DFT results

- TiSi2, (001) film, about 11 Å thick, with Ni for the outermost Ti: PBEsol work function Φ 4.43 eV
- Al2Co, (001)-oriented slab, roughly 8 Å in thickness, outermost Al sites occupied by Ti: PBEsol work function Φ 3.84 eV
- YScAs2 (P4/mmm): PBEsol formation enthalpy -1.45 eV atom⁻¹
- Ge2SnSiO8 (Pmmm): PBEsol computed energy band gap 1.52 eV